Calculated properties

PBE gives F incorporated on the O sublattice (site 5 of 5) in W<sub>3</sub>MoO<sub>12</sub> (Pmm2, no. 25) (1 in 24) a lattice constant a of 5.358 Å, a lattice constant b of 10.70 Å, a lattice constant c of 4.012 Å and a change in volume per atom of -0.089 %.
PBE gives the (110) surface of zinc-blende AlP (F-43m) (15.6 Å film) a surface energy of 0.90 J/m².
LDA predicts that N incorporated on the C sublattice (site 2 of 2) in Si<sub>2</sub>CGe (P3m1, no. 156) (1 in 8) (remark: doubtful: it includes the strain energy of another functional's geometry) has a substitution energy of -0.84 eV.
PBE gives Hg<sub>2</sub>SSe(11-20) surface (P3m1, no. 156) (4.3 Å film) an electron affinity of 4.16 eV.
LDA gives manganese sulfide(110) surface (Fm-3m, no. 225) (10.1 Å film) a density of states within about 0.2 eV of the Fermi level of 0.848 states/eV per atom, a spin polarisation near the Fermi level of -29.26 % and a largest spin moment on one atom of 3.053 μB.
PBE predicts that a two-dimensional structure of TaMoS<sub>2</sub>Se<sub>2</sub> has a computed widest gap near the Fermi level of 1.291 eV and a computed gap between filled and empty levels of 0.000 eV.
vdW-DF-cx predicts that Ba2CuWO6 (I4/m) (remark: doubtful: it relaxed to a cell whose proportions differ from the given one's by over 8%) has a magnetic moment of 0.00 μB per atom.
rSCAN gives the neutral Si vacancy (site 2 of 2) in GeSi<sub>3</sub>O<sub>8</sub> (Cmmm, no. 65) (24-atom cell) a net spin moment of the cell of 3.969 μB and a largest spin moment on one atom of 0.415 μB.
PBE predicts that HFeSe<sub>2</sub>(010) surface (Pnnm, no. 58) (5.9 Å film) has a surface energy of 0.25 J/m².
PBE gives TaNb2C3 (Immm) a lattice constant a of 3.167 Å, a lattice constant b of 4.471 Å, a lattice constant c of 9.505 Å, a density of 9.939 g/cm³, a mean distance to the nearest neighbour of 2.231 Å and a shortest distance between two atoms of 2.227 Å.
PBEsol predicts that PtNiSi<sub>2</sub>(010) surface (Pmc2<sub>1</sub>, no. 26) (11.6 Å film) has a mean distance to the nearest neighbour of 2.313 Å, a distance between the film's outermost nuclei of 10.26 Å and a shortest distance between two atoms of 2.262 Å.
PBEsol predicts that Sr2Pd4BiAsP2 (Amm2) has a density of 7.921 g/cm³, a mean distance to the nearest neighbour of 2.629 Å, a lattice constant a of 6.309 Å, a lattice constant b of 6.253 Å, a lattice constant c of 10.06 Å and a mean distance from As to its 5 nearest neighbours of 2.531 Å.